formula	system	theory	remark	result
Si(100)-(2×1), with one Cl on each dimer atom	one impact of a neutral 25 eV Ar atom, incident along the normal, aimed at a point 0.1 Å from the middle of the widest gap between the top atoms, on a line that passes 1.90 Å from Si 1.2 Å below the top and 0.15 Å from Si 2.5 Å below the top, slab at 0 K, depths below the host's highest atom, negative above it	r2SCAN molecular dynamics	one trajectory, not a mean	projectile nearest-neighbour distance after 1.2 fs 3.72 angstrom; projectile nearest-neighbour distance after 7.1 fs 3.28 angstrom; projectile nearest-neighbour distance after 13 fs 2.93 angstrom; projectile nearest-neighbour distance after 19 fs 2.69 angstrom; projectile nearest-neighbour distance after 25.1 fs 2.63 angstrom; projectile nearest-neighbour distance after 31.2 fs 2.74 angstrom
bare W(100) slab	one impact of a neutral 25 eV He atom, normal incidence, impact parameters 0.53 Å to top-layer W and 1.73 Å to W at depth 1.5 Å, slab at 0 K, depth measured from the topmost host atom, positive inward	r2SCAN molecular dynamics	one trajectory, not a mean	projectile nearest-neighbour distance after 13.1 fs 2.11 angstrom; projectile nearest-neighbour distance after 17.1 fs 2.16 angstrom; projectile nearest-neighbour distance after 20.9 fs 2.15 angstrom; projectile nearest-neighbour distance after 24.8 fs 2.83 angstrom; projectile nearest-neighbour distance after 28.6 fs 3.77 angstrom
bare Pt(111) slab	one impact of a neutral 4 eV Xe atom, angle to normal: 45°, impact parameters: 0.70 Å and 1.57 Å (two top-layer Pt atoms), slab temperature: 0 K, depth origin: topmost host atom, positive downward	r2SCAN molecular dynamics	one trajectory, not a mean	projectile nearest-neighbour distance after 1.3 fs 4.47 angstrom; projectile nearest-neighbour distance after 27.2 fs 3.95 angstrom; projectile nearest-neighbour distance after 53.7 fs 3.47 angstrom; projectile nearest-neighbour distance after 80.2 fs 3.05 angstrom; projectile nearest-neighbour distance after 107.5 fs 2.74 angstrom; projectile nearest-neighbour distance after 137.1 fs 2.60 angstrom
bare monoclinic HfO2(-111)	one impact of a neutral 35 eV Ar atom, incident along the normal, aimed at a point 0.1 Å from the highest atom, which is O, on a line that passes 0.10 Å from O at the top and 1.82 Å from Hf 0.9 Å below the top, slab at 0 K, depths below the host's highest atom, negative above it	r2SCAN molecular dynamics	one trajectory, not a mean	projectile nearest-neighbour distance after 1 fs 3.32 angstrom; projectile nearest-neighbour distance after 6 fs 2.67 angstrom; projectile nearest-neighbour distance after 11 fs 2.04 angstrom; projectile nearest-neighbour distance after 16.5 fs 1.54 angstrom; projectile nearest-neighbour distance after 20.5 fs 1.49 angstrom; projectile nearest-neighbour distance after 26.1 fs 1.85 angstrom
graphite(0001) slab	one impact of a neutral 56 eV Ar atom, incident along the normal, aimed at a point 0.1 Å from the highest C atom, on a line that passes 0.10 Å from C at the top and 1.36 Å from C at the top, slab at 0 K, depths below the host's highest atom, negative above it	r2SCAN molecular dynamics	one trajectory, not a mean	projectile nearest-neighbour distance after 0.8 fs 3.42 angstrom; projectile nearest-neighbour distance after 4.7 fs 2.77 angstrom; projectile nearest-neighbour distance after 8.7 fs 2.13 angstrom; projectile nearest-neighbour distance after 12.9 fs 1.55 angstrom; projectile nearest-neighbour distance after 16.7 fs 1.23 angstrom; projectile nearest-neighbour distance after 18.7 fs 1.28 angstrom